Computed values

Crystal  System  Functional  Remark  Thermodynamic threshold (T = 0 K) [eV]
gas-phase ion-pair formation e⁻ + TiMeCl → TiCl⁺ + CH3⁻ + e⁻  -  CCSD(T)//ωB97X-D3(BJ)  not checked against measurements  9.79
gas-phase dissociative ionization e⁻ + Ta(O)Me2 → Ta(O)Me + CH3⁺ + 2 e⁻  -  PBE0-D3(BJ)//ωB97X-D3(BJ)  not checked against measurements  13.35
gas-phase dissociative ionization e⁻ + Ag(dmae) → Ag + dmae⁺ (rearranged) + 2 e⁻  dmae: 2-dimethylaminoethoxo  ωB97M-V//ωB97X-D3(BJ)  not checked against measurements  7.12
the gas-phase dissociative ionization e⁻ + ClO2 → ClO + O⁺ + 2 e⁻  -  r²SCAN-D4//ωB97X-D3(BJ)  not checked against measurements  16.52